Calculations on amorphous Si₁₆Se₈₄ (at.%) with a learned potential yield a density of 3.624 g/cm³, a number density of 30.809 atoms/nm³ and a mean coordination of 2.321.